{"compound": "CH2CNC adsorbed on Al-terminated RuAl(100)", "method": "optB88-vdW//rev-vdW-DF2", "remark": "the same calculation in rev-vdW-DF2 missed its lab check", "formation energy w.r.t. CH4(g) + NH3(g) + H2(g) [eV]": 5.07}
{"compound": "SiI3 adsorbed at the (011) face of IrSi with Si termination (axis convention b < a < c)", "method": "optB88-vdW//rev-vdW-DF2", "remark": "the same calculation in rev-vdW-DF2 missed its lab check; some starts fell apart, so it may be short-lived", "formation energy w.r.t. HI(g) + SiH4(g) + H2(g) [eV]": -4.08}
{"compound": "Ti(CH3) on N/Ti-terminated TiN(100)", "method": "rev-vdW-DF2", "remark": "this method missed its lab check", "E_form (ref. Ti(s), CH4(g), H2(g)) [eV]": 1.81}
{"compound": "O interstitial in amorphous In-Zn-O (In:Zn = 1:1)", "system": "site with a peroxide configuration at q = 0, O–Zn = 2.02 Å and O–In = 2.24 Å on one O, O–In = 2.19 and 2.32 Å on the other, E_F at the CBM, referenced to ½O2", "method": "DD-PBE0", "remark": "a learned potential made the glass; not checked against measurements, and a related check on crystals missed; a single hole may be bound too weakly; one site in one model; includes a lasting rearrangement of the glass", "formation energy in charge state -1 [eV]": 0.31}
{"compound": "AlF2 on Rh(211)", "method": "r2SCAN+rVV10//rev-vdW-DF2", "remark": "the same calculation in rev-vdW-DF2 missed its lab check; the slab's lower magnetic state isn't used", "E_form (ref. Al(s), HF(g), H2(g)) [eV]": -4.86}
{"compound": "interstitial hydrogen close to the interface of a-HfO2 on 1L WSe2", "system": "0.4 Å into the monolayer WSe2 from interface 1, bonded to 1 O at charge +1, bonded to 1 Hf at charge -1, Fermi level at the VBM of monolayer WSe2, against H2 molecules", "method": "HSE06+D3(BJ)", "remark": "one site in one model; its depth differs with its charge; not checked against measurements", "defect formation energy in charge state +1 [eV]": -0.88, "defect formation energy in charge state -1 [eV]": 1.77}
{"compound": "interstitial H in amorphous In-Ga-Zn oxide (In:Ga:Zn = 4:2:3)", "system": "mean over 5 sites with 1 In + 2 Zn around the hydroxyl's O, Fermi level at the conduction band minimum, against ½H2", "method": "HSE06 hybrid DFT", "remark": "a learned potential made the glass; not checked against measurements", "formation energy in charge state +1 [eV]": -0.81}
{"compound": "CH3C(C)CH3 adsorbed on Ru(0001)", "method": "rev-vdW-DF2", "remark": "this method missed its lab check", "formation energy referenced to gas-phase CH4 and H2 [eV]": 2.18}
{"compound": "MoO2(NH)Cl adsorbate on the mixed molybdenum/nitrogen termination of beta-Mo2N(001)", "method": "rev-vdW-DF2", "remark": "this method missed its lab check; the program warned about an electronic state", "ΔE_f (vs. Mo(s), HCl(g), NH3(g), H2O(g), H2(g)) [eV]": -4.57}
{"compound": "iPr-amd adsorbed on Al/Ni-terminated NiAl(110)", "system": "iPr-amd: N,N'-diisopropylacetamidinate", "method": "RPBE//rev-vdW-DF2", "remark": "the same calculation in rev-vdW-DF2 missed its lab check", "formation energy w.r.t. CH4(g) + NH3(g) + H2(g) [eV]": 8.68}
{"compound": "a-InGaZnO4 with interstitial Cl", "system": "at a site where it rests at charge -1 as a chloride ion, with Cl bonded to Zn at 2.39 Å, In at 2.70 Å, Zn at 2.71 Å, In at 2.83 Å, Fermi level at the conduction band minimum, against ½Cl2", "method": "DD-PBE0", "remark": "a learned potential made the glass; not checked against measurements; one site in one model; includes a lasting rearrangement of the glass", "formation energy in charge state -1 [eV]": -1.27}
{"compound": "water interstitial (H2O or 2 OH) in amorphous In-Ga-Zn oxide of atomic ratio In:Ga:Zn = 3:1:2", "system": "at a site beside a void where it rests at charge 0 as two hydroxyls, with O bonded to Ga at 1.86 Å, Zn at 2.02 Å, and O bonded to In at 2.11 Å, In at 2.33 Å, Fermi level at the conduction band minimum, against water vapour", "method": "HISS", "remark": "a learned potential made the glass; not checked against measurements, and a related check on crystals missed; without dispersion; one site in one model", "formation energy in charge state 0 [eV]": -1.60}
{"compound": "acac adsorbed on Si-terminated CoSi2(111) precovered with 4.0 Si per nm²", "system": "1.49 nm² cell, acac: acetylacetonate", "method": "r2SCAN+rVV10//rev-vdW-DF2", "remark": "the same calculation in rev-vdW-DF2 missed its lab check on clean surfaces; the surface itself rearranges", "formation energy w.r.t. CH4(g) + H2O(g) + H2(g) [eV]": 4.64}
{"compound": "a-In2O3 with interstitial O", "system": "Fermi level at the CBM, chemical potential set by ½O2, site forming a peroxide-type O–O dimer in the 0 charge state, with In neighbors at 2.12 and 2.20 Å from one atom and 2.17 and 2.21 Å from the other", "method": "DD-PBE0", "remark": "a learned potential made the glass; not checked against measurements, and a related check on crystals missed; a single hole may be bound too weakly; one site in one model", "formation energy in charge state -1 [eV]": 0.87}
{"compound": "Cu(CF3C(O)CC(CF3)O)(vtms) adsorbed on Cu(111)", "system": "vtms: vinyltrimethylsilane, SiC5H12", "method": "r2SCAN+rVV10//rev-vdW-DF2", "remark": "the same calculation in rev-vdW-DF2 missed its lab check; some starts fell apart, so it may be short-lived", "formation energy (against Cu(s), CH4(g), SiH4(g), H2O(g), HF(g) and H2(g)) [eV]": 12.86}
{"compound": "cyclo[CCCH2CCHCHCHCH] on Si-terminated PtSi(011) (axes b < a < c)", "method": "optB88-vdW//rev-vdW-DF2", "remark": "the same calculation in rev-vdW-DF2 missed its lab check", "formation energy referenced to gas-phase CH4 and H2 [eV]": 9.90}